Bi3Se4 (R-3m); r²SCAN+rVV10 (remark: elastically unstable); elastic constant (C11) 55.9 GPa; elastic constant (C12) 59.4 GPa; elastic constant (C13) 26.8 GPa; elastic constant (C33) 34.8 GPa; elastic constant (C44) 20.5 GPa; elastic constant (C14) 9.1 GPa
CaZn2(AsO4)2 (P-1); DFT-r2SCAN; elastic constant (C11) 108 GPa; elastic constant (C12) 48.5 GPa; elastic constant (C13) 36.4 GPa; elastic constant (C22) 88.9 GPa; elastic constant (C23) 43.6 GPa; elastic constant (C33) 97.9 GPa
NaLa2RuO6 (P21/c); DFT-r2SCAN; elastic constant (C11) 189 GPa; elastic constant (C12) 96.7 GPa; elastic constant (C13) 74.6 GPa; elastic constant (C22) 160 GPa; elastic constant (C23) 75.2 GPa; elastic constant (C33) 200 GPa
CaYPd2Si4 (Amm2); DFT-r2SCAN; elastic constant (C44) 40.6 GPa; elastic constant (C55) 59.6 GPa; elastic constant (C66) 51.9 GPa
NbSeCl3 (P2/c); r²SCAN+rVV10; elastic constant (C46) -1.0 GPa
Y3Ni2Rh2Si4 (Immm); DFT-r2SCAN; elastic constant (C11) 191 GPa; elastic constant (C12) 100 GPa; elastic constant (C13) 89.8 GPa; elastic constant (C22) 242 GPa; elastic constant (C23) 99.8 GPa; elastic constant (C33) 244 GPa
TiV3Mo3 (P-1); DFT-r2SCAN; elastic constant (C45) -9.4 GPa; elastic constant (C46) -18.9 GPa; elastic constant (C56) 0.2 GPa
BaRh2P2 (C2/c); DFT-r2SCAN; elastic constant (C44) 45.0 GPa; elastic constant (C55) 49.3 GPa; elastic constant (C66) 54.0 GPa; elastic constant (C15) 12.8 GPa; elastic constant (C25) 0.0 GPa; elastic constant (C35) 14.2 GPa
Y2Mg3Ag4 (P-3m1); DFT-r2SCAN; elastic constant (C11) 102 GPa; elastic constant (C12) 50.6 GPa; elastic constant (C13) 48.9 GPa; elastic constant (C33) 82.0 GPa; elastic constant (C44) 13.6 GPa; elastic constant (C14) 13.5 GPa
V3Fe4 (R-3); DFT-r2SCAN; elastic constant (C11) 265 GPa; elastic constant (C12) 63.4 GPa; elastic constant (C13) 58.3 GPa; elastic constant (C33) 266 GPa; elastic constant (C44) 93.6 GPa; elastic constant (C14) -4.2 GPa
Y2NiIr3Si4 (P-4m2); DFT-r2SCAN; elastic constant (C11) 244 GPa; elastic constant (C12) 119 GPa; elastic constant (C13) 154 GPa; elastic constant (C33) 264 GPa; elastic constant (C44) 75.8 GPa; elastic constant (C66) 41.5 GPa
C12H12BBrCdN8 (P4/n); r²SCAN+rVV10; elastic constant (C16) 0.6 GPa
Ca4InSnP2 (Amm2); r²SCAN+rVV10; elastic constant (C11) 95.7 GPa; elastic constant (C12) 16.0 GPa; elastic constant (C13) 20.6 GPa; elastic constant (C22) 61.5 GPa; elastic constant (C23) 22.4 GPa; elastic constant (C33) 52.5 GPa
TiPd2Au2 (C2/m); DFT-r2SCAN; elastic constant (C44) 89.5 GPa; elastic constant (C55) 54.4 GPa; elastic constant (C66) 82.0 GPa; elastic constant (C15) 12.6 GPa; elastic constant (C25) 0.8 GPa; elastic constant (C35) -15.6 GPa
ZrAgAu6 (C2/m); DFT-r2SCAN; elastic constant (C11) 197 GPa; elastic constant (C12) 137 GPa; elastic constant (C13) 106 GPa; elastic constant (C22) 175 GPa; elastic constant (C23) 124 GPa; elastic constant (C33) 206 GPa
MgSn2Se4 (C2/m); r²SCAN+rVV10; elastic constant (C46) 6.7 GPa
SrB4Se7 (Pmn21); DFT-r2SCAN; elastic constant (C11) 99.7 GPa; elastic constant (C12) 31.8 GPa; elastic constant (C13) 25.5 GPa; elastic constant (C22) 123 GPa; elastic constant (C23) 15.5 GPa; elastic constant (C33) 130 GPa
C11H5F4NO (P-1); r²SCAN+rVV10; elastic constant (C44) 16.9 GPa; elastic constant (C55) 6.9 GPa; elastic constant (C66) 9.5 GPa; elastic constant (C14) -0.9 GPa; elastic constant (C15) 3.3 GPa; elastic constant (C16) 1.3 GPa
ordered CaAu2Ga0.5Al1.5 (P-4m2); DFT-r2SCAN; elastic constant (C11) 128 GPa; elastic constant (C12) 50.8 GPa; elastic constant (C13) 77.7 GPa; elastic constant (C33) 131 GPa; elastic constant (C44) 28.3 GPa; elastic constant (C66) 21.6 GPa
Ru2Si (C2/m); DFT-r2SCAN; elastic constant (C44) 136 GPa; elastic constant (C55) 144 GPa; elastic constant (C66) 169 GPa; elastic constant (C15) -33.3 GPa; elastic constant (C25) -14.0 GPa; elastic constant (C35) 1.9 GPa
Cu(NO3)2 (Pmn21); DFT-r2SCAN; elastic constant (C44) 17.0 GPa; elastic constant (C55) 8.6 GPa; elastic constant (C66) 4.6 GPa
Ba2SrF6 (Immm); DFT-r2SCAN; elastic constant (C11) 100 GPa; elastic constant (C12) 46.6 GPa; elastic constant (C13) 45.3 GPa; elastic constant (C22) 105 GPa; elastic constant (C23) 46.5 GPa; elastic constant (C33) 102 GPa
Sr8CuGa2 (C2/m); DFT-r2SCAN; elastic constant (C46) 2.7 GPa
Pd3In2Bi2 (R-3m); r²SCAN+rVV10; elastic constant (C11) 132 GPa; elastic constant (C12) 77.9 GPa; elastic constant (C13) 45.7 GPa; elastic constant (C33) 52.4 GPa; elastic constant (C44) 18.8 GPa; elastic constant (C14) -0.2 GPa